Relaxed structures from a DFT study of IrAl3 (P63/mmc); Na3As-type structure, in shear on (11-20) along [1-100]

They can include metastable forms, forms that only their symmetry keeps from distorting, and reference structures, such as a clean host or a free molecule. Many lattices were held, and may come from another functional.

The crystal (IrAl3), relaxed in r2SCAN with its shear strain held at 1.4% and its other strains free:
{"group": "P2_1/m", "cell": {"a": 4.242, "b": 7.737, "c": 4.268, "beta": 119.39}, "sites": [["Al", "2e", 0.4999, 0.75, 0.4976], ["Al", "4f", 0.1667, 0.5798, 0.8319], ["Ir", "2e", 0.1667, 0.25, 0.8386]]}

The crystal (IrAl3), relaxed in r2SCAN with its shear strain held at 3.5% and its other strains free:
{"group": "P2_1/m", "cell": {"a": 4.206, "b": 7.737, "c": 4.27, "beta": 118.48}, "sites": [["Al", "2e", 0.4995, 0.75, 0.4939], ["Al", "4f", 0.167, 0.5796, 0.8302], ["Ir", "2e", 0.1672, 0.25, 0.8464]]}

The crystal (IrAl3), relaxed in r2SCAN with its shear strain held at 7% and its other strains free:
{"group": "P2_1/m", "cell": {"a": 4.141, "b": 7.737, "c": 4.299, "beta": 117.2}, "sites": [["Al", "2e", 0.4963, 0.75, 0.4861], ["Al", "4f", 0.167, 0.5791, 0.8275], ["Ir", "2e", 0.1731, 0.25, 0.8624]]}

The crystal (IrAl3), relaxed in r2SCAN with its shear strain held at 10.5% and its other strains free:
{"group": "P2_1/m", "cell": {"a": 4.075, "b": 7.735, "c": 4.356, "beta": 116.21}, "sites": [["Al", "2e", 0.4908, 0.75, 0.4758], ["Al", "4f", 0.1664, 0.5781, 0.8253], ["Ir", "2e", 0.1839, 0.25, 0.8827]]}

The crystal (IrAl3), relaxed in r2SCAN with its shear strain held at 14% and its other strains free:
{"group": "P2_1/m", "cell": {"a": 4.016, "b": 7.74, "c": 4.409, "beta": 115.16}, "sites": [["Al", "2e", 0.0128, 0.25, 0.0317], ["Al", "4f", 0.3332, 0.0768, 0.6759], ["Ir", "2e", 0.3084, 0.75, 0.6017]]}

The crystal (IrAl3), relaxed in r2SCAN with its shear strain held at 17.5% and its other strains free:
{"group": "P2_1/m", "cell": {"a": 3.958, "b": 7.747, "c": 4.468, "beta": 114.19}, "sites": [["Al", "2e", 0.4838, 0.75, 0.4614], ["Al", "4f", 0.1673, 0.5753, 0.8232], ["Ir", "2e", 0.199, 0.25, 0.9127]]}

The crystal (IrAl3), relaxed in r2SCAN with its shear strain held at 21% and its other strains free:
{"group": "P2_1/m", "cell": {"a": 3.883, "b": 7.788, "c": 4.604, "beta": 114.33}, "sites": [["Al", "2e", 0.0402, 0.25, 0.5803], ["Al", "4f", 0.3447, 0.0654, 0.192], ["Ir", "2e", 0.2582, 0.75, 0.0164]]}

The crystal (IrAl3), relaxed in r2SCAN with its shear strain held at 20.12% and its other strains free:
{"group": "P2_1/m", "cell": {"a": 3.9, "b": 7.784, "c": 4.578, "beta": 114.39}, "sites": [["Al", "2e", 0.464, 0.75, 0.4277], ["Al", "4f", 0.1575, 0.5679, 0.8114], ["Ir", "2e", 0.2347, 0.25, 0.9701]]}

The crystal (IrAl3), relaxed in r2SCAN with its shear strain held at 19.68% and its other strains free:
{"group": "P2_1/m", "cell": {"a": 3.918, "b": 7.76, "c": 4.516, "beta": 113.78}, "sites": [["Al", "2e", 0.021, 0.25, 0.0472], ["Al", "4f", 0.3345, 0.0733, 0.6799], ["Ir", "2e", 0.2916, 0.75, 0.5714]]}

The crystal (IrAl3), relaxed in r2SCAN with its shear strain held at 18.66% and its other strains free:
{"group": "P2_1/m", "cell": {"a": 3.938, "b": 7.751, "c": 4.489, "beta": 113.9}, "sites": [["Al", "2e", 0.0177, 0.25, 0.0414], ["Al", "4f", 0.3331, 0.0745, 0.6779], ["Ir", "2e", 0.2981, 0.75, 0.582]]}

The crystal (IrAl3), relaxed in r2SCAN with its shear strain held at 19.25% and its other strains free:
{"group": "P2_1/m", "cell": {"a": 3.927, "b": 7.754, "c": 4.502, "beta": 113.79}, "sites": [["Al", "2e", 0.4809, 0.75, 0.9562], ["Al", "4f", 0.1664, 0.574, 0.3214], ["Ir", "2e", 0.2046, 0.25, 0.4224]]}

The crystal (IrAl3), relaxed in PBEsol with its shear strain held at 1.4% and its other strains free:
{"group": "P2_1/m", "cell": {"a": 4.243, "b": 7.734, "c": 4.27, "beta": 119.4}, "sites": [["Al", "2e", 0.0001, 0.25, 0.0024], ["Al", "4f", 0.3333, 0.0792, 0.6682], ["Ir", "2e", 0.3332, 0.75, 0.6612]]}

The crystal (IrAl3), relaxed in PBEsol with its shear strain held at 3.5% and its other strains free:
{"group": "P2_1/m", "cell": {"a": 4.204, "b": 7.734, "c": 4.279, "beta": 118.57}, "sites": [["Al", "2e", 0.0011, 0.25, 0.0069], ["Al", "4f", 0.3333, 0.079, 0.6703], ["Ir", "2e", 0.3313, 0.75, 0.6519]]}

The crystal (IrAl3), relaxed in PBEsol with its shear strain held at 7% and its other strains free:
{"group": "P2_1/m", "cell": {"a": 4.137, "b": 7.734, "c": 4.314, "beta": 117.37}, "sites": [["Al", "2e", 0.495, 0.75, 0.484], ["Al", "4f", 0.1662, 0.5783, 0.8265], ["Ir", "2e", 0.176, 0.25, 0.8663]]}

The crystal (IrAl3), relaxed in PBEsol with its shear strain held at 10.5% and its other strains free:
{"group": "P2_1/m", "cell": {"a": 4.072, "b": 7.732, "c": 4.372, "beta": 116.39}, "sites": [["Al", "2e", 0.489, 0.75, 0.9726], ["Al", "4f", 0.1654, 0.5772, 0.3239], ["Ir", "2e", 0.1876, 0.25, 0.3883]]}

The crystal (IrAl3), relaxed in PBEsol with its shear strain held at 14% and its other strains free:
{"group": "P2_1/m", "cell": {"a": 4.013, "b": 7.736, "c": 4.425, "beta": 115.35}, "sites": [["Al", "2e", 0.0151, 0.25, 0.0358], ["Al", "4f", 0.3343, 0.0757, 0.6776], ["Ir", "2e", 0.3043, 0.75, 0.5949]]}

The crystal (IrAl3), relaxed in PBEsol with its shear strain held at 21% and its other strains free:
{"group": "P2_1/m", "cell": {"a": 3.883, "b": 7.771, "c": 4.627, "beta": 114.6}, "sites": [["Al", "2e", 0.0454, 0.25, 0.5903], ["Al", "4f", 0.3476, 0.0627, 0.1962], ["Ir", "2e", 0.2512, 0.75, 0.0025]]}

The crystal (IrAl3), relaxed in PBEsol with its shear strain held at 19.25% and its other strains free:
{"group": "P2_1/m", "cell": {"a": 3.915, "b": 7.772, "c": 4.581, "beta": 114.8}, "sites": [["Al", "2e", 0.0387, 0.25, 0.0772], ["Al", "4f", 0.3444, 0.0667, 0.6911], ["Ir", "2e", 0.2622, 0.75, 0.524]]}

The crystal (IrAl3), relaxed in PBEsol with its shear strain held at 18.37% and its other strains free:
{"group": "P2_1/m", "cell": {"a": 3.938, "b": 7.754, "c": 4.507, "beta": 114.28}, "sites": [["Al", "2e", 0.0223, 0.25, 0.0494], ["Al", "4f", 0.3358, 0.0727, 0.6814], ["Ir", "2e", 0.2902, 0.75, 0.5693]]}

The crystal (IrAl3), relaxed in PBEsol with its shear strain held at 17.06% and its other strains free:
{"group": "P2_1/m", "cell": {"a": 3.962, "b": 7.744, "c": 4.476, "beta": 114.51}, "sites": [["Al", "2e", 0.0186, 0.25, 0.0428], ["Al", "4f", 0.3344, 0.0741, 0.6792], ["Ir", "2e", 0.2972, 0.75, 0.5811]]}

The crystal (IrAl3), relaxed in PBEsol with its shear strain held at 17.5% and its other strains free:
{"group": "P2_1/m", "cell": {"a": 3.955, "b": 7.745, "c": 4.484, "beta": 114.4}, "sites": [["Al", "2e", 0.0193, 0.25, 0.0441], ["Al", "4f", 0.3346, 0.0738, 0.6796], ["Ir", "2e", 0.2959, 0.75, 0.5786]]}

The crystal (IrAl3), relaxed in RPBE with its shear strain held at 1.4% and its other strains free:
{"group": "P2_1/m", "cell": {"a": 4.293, "b": 7.831, "c": 4.319, "beta": 119.4}, "sites": [["Al", "2e", 0.5, 0.75, 0.9974], ["Al", "4f", 0.1667, 0.5791, 0.3319], ["Ir", "2e", 0.1667, 0.25, 0.339]]}

The crystal (IrAl3), relaxed in RPBE with its shear strain held at 3.5% and its other strains free:
{"group": "P2_1/m", "cell": {"a": 4.254, "b": 7.83, "c": 4.328, "beta": 118.56}, "sites": [["Al", "2e", 0.499, 0.75, 0.9928], ["Al", "4f", 0.1668, 0.5789, 0.3297], ["Ir", "2e", 0.1685, 0.25, 0.3487]]}

The crystal (IrAl3), relaxed in RPBE with its shear strain held at 7% and its other strains free:
{"group": "P2_1/m", "cell": {"a": 4.186, "b": 7.829, "c": 4.366, "beta": 117.38}, "sites": [["Al", "2e", 0.4946, 0.75, 0.983], ["Al", "4f", 0.1663, 0.5783, 0.3267], ["Ir", "2e", 0.1768, 0.25, 0.3681]]}

The crystal (IrAl3), relaxed in RPBE with its shear strain held at 10.5% and its other strains free:
{"group": "P2_1/m", "cell": {"a": 4.121, "b": 7.826, "c": 4.427, "beta": 116.41}, "sites": [["Al", "2e", 0.4883, 0.75, 0.9712], ["Al", "4f", 0.1656, 0.5771, 0.3243], ["Ir", "2e", 0.189, 0.25, 0.391]]}

The crystal (IrAl3), relaxed in RPBE with its shear strain held at 14% and its other strains free:
{"group": "P2_1/m", "cell": {"a": 4.063, "b": 7.831, "c": 4.479, "beta": 115.34}, "sites": [["Al", "2e", 0.4843, 0.75, 0.963], ["Al", "4f", 0.1661, 0.5755, 0.3232], ["Ir", "2e", 0.1969, 0.25, 0.4077]]}

The crystal (IrAl3), relaxed in RPBE with its shear strain held at 21% and its other strains free:
{"group": "P2_1/m", "cell": {"a": 3.931, "b": 7.868, "c": 4.689, "beta": 114.66}, "sites": [["Al", "2e", 0.047, 0.25, 0.0938], ["Al", "4f", 0.348, 0.0616, 0.6966], ["Ir", "2e", 0.2479, 0.75, 0.4959]]}

The crystal (IrAl3), relaxed in RPBE with its shear strain held at 19.25% and its other strains free:
{"group": "P2_1/m", "cell": {"a": 3.962, "b": 7.871, "c": 4.641, "beta": 114.86}, "sites": [["Al", "2e", 0.4599, 0.75, 0.92], ["Al", "4f", 0.1552, 0.5659, 0.3085], ["Ir", "2e", 0.2408, 0.25, 0.4817]]}

The crystal (IrAl3), relaxed in RPBE with its shear strain held at 18.37% and its other strains free:
{"group": "P2_1/m", "cell": {"a": 3.979, "b": 7.868, "c": 4.616, "beta": 114.95}, "sites": [["Al", "2e", 0.0363, 0.25, 0.5728], ["Al", "4f", 0.3428, 0.068, 0.1884], ["Ir", "2e", 0.2656, 0.75, 0.0304]]}

The crystal (IrAl3), relaxed in RPBE with its shear strain held at 17.94% and its other strains free:
{"group": "P2_1/m", "cell": {"a": 3.988, "b": 7.865, "c": 4.602, "beta": 114.97}, "sites": [["Al", "2e", 0.0342, 0.25, 0.0688], ["Al", "4f", 0.3417, 0.0691, 0.6867], ["Ir", "2e", 0.2693, 0.75, 0.5373]]}

The crystal (IrAl3), relaxed in RPBE with its shear strain held at 17.5% and its other strains free:
{"group": "P2_1/m", "cell": {"a": 4.003, "b": 7.844, "c": 4.543, "beta": 114.44}, "sites": [["Al", "2e", 0.479, 0.75, 0.9531], ["Al", "4f", 0.1654, 0.5734, 0.3208], ["Ir", "2e", 0.2075, 0.25, 0.4267]]}
